First-principles data

rock-salt InP (Fm-3m); r²SCAN; bulk modulus B_0: 85 GPa; vs measured: bulk modulus = 130 GPa (NaCl, high-pressure phase, extrapolated to zero pressure, ADXD)
bulk Janus 3R-MoSSe; PBE+D3(BJ); bulk modulus B_0: 60 GPa
Cu2ZnTiS4 (I-42m); r²SCAN; bulk modulus B_0: 84 GPa
In3GaP4 (P-43m); SevenNet-0 (machine-learned potential); bulk modulus B_0: 59 GPa
Bi2FeAlO6 (R3); MACE-MPA-0 (machine-learned potential); bulk modulus B_0: 105 GPa
Al3PAs2 (P3m1); revPBE+D3(BJ); bulk modulus B_0: 82 GPa
CdZn2S3 (P3m1); LDA; bulk modulus B_0: 78 GPa
rock-salt YAs (Fm-3m); GGA-PBE; bulk modulus B_0: 77 GPa